Computed values

Mn₆FeAlO₂ [No. 225] by DFT (r2SCAN) -> bulk modulus 95 GPa
TiNb₃S₈ [No. 164] by DFT (LDA) -> density of states within about 0.4 eV of the Fermi level 0.521 states/eV per atom
U₂Rh₂Sn [No. 127], +4.5% equibiaxial strain in (001) by DFT (r2SCAN) -> magnetic moment 0.77 μB/atom
AsOF [P21], started as P21 by rev-vdW-DF2 -> lattice constant a 4.003 Å, lattice constant b 4.407 Å, lattice constant c 5.633 Å, density 3.693 g/cm³, mean distance to the nearest neighbour 1.814 Å, β of the conventional cell 95.89 °
HfCoNiSi₂ [No. 66], +1.2% equibiaxial strain in (001) by DFT-PBEsol -> density of states within about 0.2 eV of the Fermi level 0.594 states/eV per atom, energy relative to the unstrained cell 4.488 meV/atom, mean in-plane stress, positive in tension 4.645 GPa
TiSSe [No. 8] by optB88-vdW (remark: doubtful: it includes the strain energy of another functional's geometry) -> formation energy -1.34 eV/atom
TaCu₈ [No. 139], constrained to the TaCo₈ lattice by DFT (r2SCAN) -> density of states within about 0.2 eV of the Fermi level 0.505 states/eV per atom
TaW₅Mo₄ [No. 123] by EAM (force field) -> volume 16.1 Å³/atom